DFT results

| Crystal | Symmetry | System | Theory | Remark | Result |
|---|---|---|---|---|---|
| SnSi3 | P3m1, trigonal | - | DFT (PBEsol) | - | frequency of the lowest Γ-point optical mode (negative values denote imaginary frequencies) 64.82 cm-1 |
| orthorhombic CsCaI3 | Pnma | - | revPBE | doubtful: it includes the strain energy of another functional's geometry | enthalpy of formation -1.83 eV per atom |
| Ba2InBi | Amm2 | +3.6% shear strain between [100] and [001] | PET-OMAD-S (machine-learned potential) | - | energy relative to the unstrained structure 1.157 meV/atom; tangential stress 0.263 GPa |
| ZnSiO3 (zinc metasilicate) | R32, rhombohedral | -1% (0001) biaxial strain | HSE06@PBE | - | calculated band gap 5.43 eV |
| InGaTe3 | P6_3/mmc, hexagonal | - | PBE+D3(BJ) | - | atomic volume 32.1 Å^3/atom |
| PdFe | R-3m | - | MACE-MPA-0 (machine-learned potential) | - | C44 54.04 GPa; VRH Poisson's ratio 0.327; longitudinal acoustic velocity (polycrystalline average) 5.103 km/s; shear sound speed (polycrystalline) 2.589 km/s; Debye temperature (elastic) 357.7 K |
| HfTaN2 | P-6m2, hexagonal | - | DFT-LDA | - | density of states within about 0.2 eV of the Fermi energy 0.313 states/eV per atom; average band velocity magnitude at EF 5.045 10⁵ m/s |
| CoIn2TiN4 | P-6m2, hexagonal | - | DFT (PBEsol) | - | atomic volume 12.9 Å^3/atom |